First-principles data

According to optB88-vdW//rev-vdW-DF2, the reaction Co(tmeda)Cl2(g) + 2/3 Al(CH3)3(g) → Co(s) + 2/3 AlCl3(g) + CH3N(CH3)CHCHN(CH3)CH3(g) + 2 CH4(g) (tmeda: tetramethylethylenediamine) (remark: this method missed its lab check, putting depositions too far uphill) has a reaction energy from total electronic energies of -1.48 eV, a ΔrG at 200 °C, pi = 1 bar for every gas of -2.77 eV, a ΔrG at 300 °C, pi = 1 bar for every gas of -3.01 eV and a ΔrG at 400 °C, pi = 1 bar for every gas of -3.25 eV.
According to r²SCAN+rVV10//rev-vdW-DF2, the reaction ZrCl4(g) + 4 SiH4(g) → ZrSi2(s) + 2 SiCl2(g) + 8 H2(g) (remark: this method missed its lab check, putting depositions too far uphill) has a reaction energy from total electronic energies of 3.57 eV, a ΔrG at 200 °C, pi = 1 bar for every gas of 0.55 eV, a ΔrG at 300 °C, pi = 1 bar for every gas of -0.02 eV and a ΔrG at 400 °C, pi = 1 bar for every gas of -0.60 eV.
At the rev-vdW-DF2 level, the reaction 5 MoOCl4(g) + 13/2 Si2H6(g) → Mo5Si3(s) + 5 SiCl4(g) + 5 SiO(g) + 39/2 H2(g) (remark: this method missed its lab check, putting depositions too far uphill) shows a reaction energy from total electronic energies of -9.63 eV, a ΔrG at 200 °C, pi = 1 bar for every gas of -19.77 eV, a ΔrG at 300 °C, pi = 1 bar for every gas of -21.68 eV and a ΔrG at 400 °C, pi = 1 bar for every gas of -23.61 eV.
According to optB88-vdW//rev-vdW-DF2, the reaction Sc(N(CH3)2)3(g) + 1/2 Si2H6(g) → ScSi(s) + 3 CH3NCH2(g) + 3 H2(g) (remark: this method missed its lab check, putting depositions too far uphill) has a reaction energy from total electronic energies of 2.72 eV, a ΔrG at 200 °C, pi = 1 bar for every gas of -0.56 eV, a ΔrG at 300 °C, pi = 1 bar for every gas of -1.14 eV and a ΔrG at 400 °C, pi = 1 bar for every gas of -1.72 eV.
According to optB88-vdW//rev-vdW-DF2, the reaction WCl5(g) + 5/2 CH3CH(CH3)OH(g) → W(s) + 5/2 CH3C(CH3)O(g) + 5 HCl(g) (remark: this method missed its lab check, putting depositions too far uphill) has a reaction energy from total electronic energies of 2.80 eV, a ΔrG at 200 °C, pi = 1 bar for every gas of -0.56 eV, a ΔrG at 300 °C, pi = 1 bar for every gas of -1.13 eV and a ΔrG at 400 °C, pi = 1 bar for every gas of -1.71 eV.
At the rev-vdW-DF2 level, the reaction Ni(EtCp)2(g) + 5 chd(g) → Ni(s) + 2 EtCpH(g) + 5 C6H6(g) + 4 H2(g) (EtCpH: 1-ethylcyclopentadiene, chd: 1,3-cyclohexadiene) (remark: this method missed its lab check, putting depositions too far uphill) shows a reaction energy from total electronic energies of -1.85 eV, a ΔrG at 200 °C, pi = 1 bar for every gas of -5.51 eV, a ΔrG at 300 °C, pi = 1 bar for every gas of -6.10 eV and a ΔrG at 400 °C, pi = 1 bar for every gas of -6.70 eV.
According to RPBE//rev-vdW-DF2, the reaction Ru(acac)2(CO)2(g) + 10/3 O3(g) → Ru(s) + 4 CO2(g) + 8 CO(g) + 7 H2(g) (acac: acetylacetonate) (remark: this method missed its lab check, putting depositions too far uphill) has a reaction energy from total electronic energies of -15.18 eV, a ΔrG at 200 °C, pi = 1 bar for every gas of -26.68 eV, a ΔrG at 300 °C, pi = 1 bar for every gas of -28.71 eV and a ΔrG at 400 °C, pi = 1 bar for every gas of -30.74 eV.
According to rev-vdW-DF2, the overall reaction TiF4(g) + 16/3 SiH4(g) -> TiSi2(s) + 1/3 SiHF3(g) + 3 SiH3F(g) + 6 H2(g) (remark: this method missed its lab check, putting depositions too far uphill) has a reaction energy from total electronic energies of -0.99 eV, a ΔrG at 200 °C, pi = 1 bar for every gas of -2.57 eV, a ΔrG at 300 °C, pi = 1 bar for every gas of -2.87 eV and a ΔrG at 400 °C, pi = 1 bar for every gas of -3.19 eV.
At the optB88-vdW//rev-vdW-DF2 level, the reaction 2 Al(CH3CH(CH2)CH3)3(g) + 1/2 [Cu(iPr-amd)]2(g) → CuAl(s) + Al(CH3CH(CH2)CH3)2(iPr-amd)(g) + 4 CH3C(CH2)CH3(g) + 2 H2(g) (iPr-amd: N,N'-diisopropylacetamidinate) (remark: this method missed its lab check, putting depositions too far uphill) shows a reaction energy from total electronic energies of 0.36 eV, a ΔrG at 200 °C, pi = 1 bar for every gas of -3.31 eV, a ΔrG at 300 °C, pi = 1 bar for every gas of -3.96 eV and a ΔrG at 400 °C, pi = 1 bar for every gas of -4.61 eV.
According to RPBE//rev-vdW-DF2, the reaction Ru(EtCp)2(g) + 5/6 [AlH(CH3)2]3(g) → RuAl(s) + 3/2 AlH2(CH3)(g) + 2 cyclo[C(CHCH3)CHCHCHCH](g) + 7/4 C2H4(g) + 5/2 H2(g) (remark: this method missed its lab check, putting depositions too far uphill) has a reaction energy from total electronic energies of 4.61 eV, a ΔrG at 200 °C, pi = 1 bar for every gas of -0.18 eV, a ΔrG at 300 °C, pi = 1 bar for every gas of -1.02 eV and a ΔrG at 400 °C, pi = 1 bar for every gas of -1.86 eV.
According to r²SCAN+rVV10//rev-vdW-DF2, the reaction HfCp2Cl2(g) + 15/8 SiH3Cl(g) → HfSi(s) + 13/8 CpH(g) + 7/8 SiCl2(g) + 15/16 C2H4(g) + 17/8 HCl(g) (remark: this method missed its lab check, putting depositions too far uphill) has a reaction energy from total electronic energies of 5.24 eV, a ΔrG at 200 °C, pi = 1 bar for every gas of 3.33 eV, a ΔrG at 300 °C, pi = 1 bar for every gas of 2.93 eV and a ΔrG at 400 °C, pi = 1 bar for every gas of 2.53 eV.
At the optB88-vdW//rev-vdW-DF2 level, the reaction 5 Al(CH3CH(CH2)CH3)3(g) + NiCp2(g) → NiAl3(s) + 2 Al(CH3CH(CH2)CH3)2Cp(g) + 11 CH3C(CH2)CH3(g) + 11/2 H2(g) (remark: this method missed its lab check, putting depositions too far uphill) shows a reaction energy from total electronic energies of 4.80 eV, a ΔrG at 200 °C, pi = 1 bar for every gas of -5.50 eV, a ΔrG at 300 °C, pi = 1 bar for every gas of -7.33 eV and a ΔrG at 400 °C, pi = 1 bar for every gas of -9.16 eV.
According to RPBE//rev-vdW-DF2, the reaction 22 HfSi(s) + Hf(CH3)2Cp2(g) → 11 HfSi2(s) + 12 HfC(s) + 8 H2(g) (remark: this method missed its lab check, putting depositions too far uphill) has a reaction energy from total electronic energies of -1.74 eV, a ΔrG at 200 °C, pi = 1 bar for every gas of -7.43 eV, a ΔrG at 300 °C, pi = 1 bar for every gas of -8.18 eV and a ΔrG at 400 °C, pi = 1 bar for every gas of -8.98 eV.
According to rev-vdW-DF2, the reaction Co(acac)2(g) + 5 SiH2Cl2(g) → CoSi2(s) + 3 SiCl2(g) + 3 C2H2(g) + 4 CO(g) + 7 H2(g) + 4 HCl(g) (acac: acetylacetonate) (remark: this method missed its lab check, putting depositions too far uphill) has a reaction energy from total electronic energies of 18.70 eV, a ΔrG at 200 °C, pi = 1 bar for every gas of 6.88 eV, a ΔrG at 300 °C, pi = 1 bar for every gas of 4.77 eV and a ΔrG at 400 °C, pi = 1 bar for every gas of 2.66 eV.
At the RPBE//rev-vdW-DF2 level, the reaction ZrCpCl3(g) + 5 AlH3(N(CH3)3)(g) → ZrAl3(s) + AlCp(g) + AlCl3(g) + 5 N(CH3)3(g) + 15/2 H2(g) (remark: this method missed its lab check, putting depositions too far uphill) shows a reaction energy from total electronic energies of 0.17 eV, a ΔrG at 200 °C, pi = 1 bar for every gas of -5.04 eV, a ΔrG at 300 °C, pi = 1 bar for every gas of -6.04 eV and a ΔrG at 400 °C, pi = 1 bar for every gas of -7.05 eV.
According to rev-vdW-DF2, the reaction Ru(acac)2(CO)2(g) + 3 [AlH(CH3)2]2(g) → RuAl6(s) + 2 CH3CCC(CH3)O(g) + 2 CO(g) + H2(g) + 10 CH3(g) + 2 CH4(g) + 2 H2O(g) (acac: acetylacetonate) (remark: this method missed its lab check, putting depositions too far uphill) has a reaction energy from total electronic energies of 22.29 eV, a ΔrG at 200 °C, pi = 1 bar for every gas of 10.87 eV, a ΔrG at 300 °C, pi = 1 bar for every gas of 8.72 eV and a ΔrG at 400 °C, pi = 1 bar for every gas of 6.59 eV.
At the r²SCAN+rVV10//rev-vdW-DF2 level, the reaction ScCp2Cl(g) + 5 Al(CH3)3(g) + 1/2 H2(g) → Al3Sc(s) + AlCp(g) + AlCl(g) + CpH(g) + 15 CH3(g) (remark: this method missed its lab check, putting depositions too far uphill) shows a reaction energy from total electronic energies of 28.75 eV, a ΔrG at 200 °C, pi = 1 bar for every gas of 20.11 eV, a ΔrG at 300 °C, pi = 1 bar for every gas of 18.58 eV and a ΔrG at 400 °C, pi = 1 bar for every gas of 17.08 eV.
According to optB88-vdW//rev-vdW-DF2, the reaction Ni(CO)4(g) + Al(CH3)3(g) → NiAl(s) + 3/2 C2H6(g) + 4 CO(g) (remark: this method missed its lab check, putting depositions too far uphill) has a reaction energy from total electronic energies of 0.69 eV, a ΔrG at 200 °C, pi = 1 bar for every gas of -1.30 eV, a ΔrG at 300 °C, pi = 1 bar for every gas of -1.69 eV and a ΔrG at 400 °C, pi = 1 bar for every gas of -2.08 eV.
At the rev-vdW-DF2 level, the reaction 13/2 ScSi(s) + ScCp3(g) → 15/2 ScH2(s) + 13/2 SiC(s) + 17/2 C(s) (remark: this method missed its lab check, putting depositions too far uphill) shows a reaction energy from total electronic energies of -8.46 eV, a ΔrG at 200 °C, pi = 1 bar for every gas of -7.70 eV, a ΔrG at 300 °C, pi = 1 bar for every gas of -7.26 eV and a ΔrG at 400 °C, pi = 1 bar for every gas of -6.82 eV.
According to rev-vdW-DF2, the reaction 1/3 [CuCl]3(g) + 1/2 H2(g) → Cu(s) + HCl(g) (remark: this method missed its lab check, putting depositions too far uphill) has a reaction energy from total electronic energies of -0.24 eV, a ΔrG at 200 °C, pi = 1 bar for every gas of -0.30 eV, a ΔrG at 300 °C, pi = 1 bar for every gas of -0.31 eV and a ΔrG at 400 °C, pi = 1 bar for every gas of -0.33 eV.
At the r²SCAN+rVV10//rev-vdW-DF2 level, the reaction MoOCl4(g) + 4 SiH2I2(g) → MoSi2(s) + SiCl4(g) + SiI2(g) + H2O(g) + 6 HI(g) (remark: this method missed its lab check, putting depositions too far uphill) shows a reaction energy from total electronic energies of 1.32 eV, a ΔrG at 200 °C, pi = 1 bar for every gas of -1.05 eV, a ΔrG at 300 °C, pi = 1 bar for every gas of -1.51 eV and a ΔrG at 400 °C, pi = 1 bar for every gas of -1.98 eV.
At the rev-vdW-DF2 level, the reaction 3 MoO2Cl2(g) + 2 (CH3)2NNH2(g) → Mo(s) + 2 MoOCl3(g) + 4 CO(g) + 8 H2(g) + 2 N2(g) (remark: this method missed its lab check, putting depositions too far uphill) shows a reaction energy from total electronic energies of 8.27 eV, a ΔrG at 200 °C, pi = 1 bar for every gas of -0.95 eV, a ΔrG at 300 °C, pi = 1 bar for every gas of -2.47 eV and a ΔrG at 400 °C, pi = 1 bar for every gas of -4.01 eV.